Calculated properties

| Crystal | Space group | Case | Theory | Remark | Result |
|---|---|---|---|---|---|
| IrSnTe₄ | No. 12 | (010) facet, 4.1 Å thin film | optB88-vdW | - | electronic DOS in a window of about ±0.2 eV centered on the Fermi energy 0.528 states/eV per atom |
| VGaO3 | Cmcm | (010) surface, 12.1 Å film | PBEsol | not the ground state | electronic DOS in a window of about ±0.2 eV centered on the Fermi energy 0.579 states/eV per atom; spin polarization near EF 99.96 %; maximum site-projected spin moment 1.672 μB |
| InSbSn₂ | No. 122 | - | LDA | - | electronic DOS in a window of about ±0.2 eV centered on the Fermi energy 0.071 states/eV per atom |
| AlCuNiTi | No. 216 | (110) facet, 6.2 Å thin film | r2SCAN+rVV10 | - | electronic DOS in a window of about ±0.2 eV centered on the Fermi energy 0.731 states/eV per atom |
| SnTe₂ | No. 164 | (101̄0) facet, 11.1 Å thin film | HSE06 | - | electronic DOS in a window of about ±0.2 eV centered on the Fermi energy 0.624 states/eV per atom |
| CaCuAl | I4/mmm | (100) surface, 6.5 Å film | HSE06 | doubtful | electronic DOS in a window of about ±0.2 eV centered on the Fermi energy 0.259 states/eV per atom |
| TeY₅ | No. 123 | (110) facet, 8.0 Å thin film | HSE06 | - | electronic DOS in a window of about ±0.2 eV centered on the Fermi energy 0.988 states/eV per atom |
| AgAu₈Pd₂ | No. 12 | (110) facet, 7.8 Å thin film | SG4 | - | electronic DOS in a window of about ±0.2 eV centered on the Fermi energy 0.318 states/eV per atom |
| Cr₂W₃ | No. 123 | (001) facet, 7.6 Å thin film | PBEsol | - | electronic DOS in a window of about ±0.2 eV centered on the Fermi energy 1.164 states/eV per atom |
| Mg4ScZn5 | P4/mmm | (110) surface, 4.6 Å film | HSE06 | doubtful: the cells may differ in a second way, such as a distortion that only some of them made, so their differences needn't come from the stated change | electronic DOS in a window of about ±0.2 eV centered on the Fermi energy 0.305 states/eV per atom |
| Ru₄V₅W | No. 123 | (110) facet, 8.5 Å thin film | r2SCAN+SOC | - | electronic DOS in a window of about ±0.2 eV centered on the Fermi energy 0.928 states/eV per atom |
| CaHg2 | P6/mmm | (11-20) surface, 9.8 Å film | r2SCAN+D3(BJ)-ATM+SOC | doubtful | electronic DOS in a window of about ±0.2 eV centered on the Fermi energy 0.630 states/eV per atom |
| Au₄Ca₅Ge | No. 123 | (110) facet, 5.0 Å thin film | HSE06 | doubtful | electronic DOS in a window of about ±0.2 eV centered on the Fermi energy 0.427 states/eV per atom |
| Au₂Ge₄Y₃ | No. 12 | - | PBEsol | - | electronic DOS in a window of about ±0.2 eV centered on the Fermi energy 0.362 states/eV per atom |
| Au₂BaInSn | No. 129 | (110) facet, 9.8 Å thin film | r2SCAN | - | electronic DOS in a window of about ±0.2 eV centered on the Fermi energy 0.431 states/eV per atom |
| Ti2MoFe | P4/mmm | (110) surface, 6.4 Å film | optPBE-vdW | - | electronic DOS in a window of about ±0.2 eV centered on the Fermi energy 1.313 states/eV per atom; spin polarization near EF -8.63 %; maximum site-projected spin moment 1.075 μB |
| MoRh₂ | No. 62 | (100) facet, 7.1 Å thin film | HSE06 | - | electronic DOS in a window of about ±0.2 eV centered on the Fermi energy 0.721 states/eV per atom |
| AgBa | No. 62 | (010) facet, 4.9 Å thin film | LDA | doubtful | electronic DOS in a window of about ±0.2 eV centered on the Fermi energy 0.530 states/eV per atom |
| S₄Sc₅Si | No. 87 | (110) facet, 17.5 Å thin film | PBEsol | - | electronic DOS in a window of about ±0.2 eV centered on the Fermi energy 0.431 states/eV per atom |
| AuCuNi₂Sn₄ | No. 164 | (101̄0) facet, 7.0 Å thin film | AM05 | - | electronic DOS in a window of about ±0.2 eV centered on the Fermi energy 0.591 states/eV per atom |
| MnPd₄ | No. 87 | (001) facet, 5.9 Å thin film | HLE17 | not the ground state | electronic DOS in a window of about ±0.2 eV centered on the Fermi energy 0.538 states/eV per atom; spin polarization near EF -1.99 %; maximum site-projected spin moment 4.418 μB |
| AuPd₂Si₄ | No. 166 | (101̄1) facet, 10.0 Å thin film | r2SCAN | - | electronic DOS in a window of about ±0.2 eV centered on the Fermi energy 0.305 states/eV per atom |
| Se₂Y₃ | No. 167 | (101̄1) facet, 8.5 Å thin film | HSE06 | - | electronic DOS in a window of about ±0.2 eV centered on the Fermi energy 0.619 states/eV per atom |
| As₂PdY | No. 129 | (100) facet, 12.0 Å thin film | r2SCAN+D3(BJ) | - | electronic DOS in a window of about ±0.2 eV centered on the Fermi energy 0.558 states/eV per atom |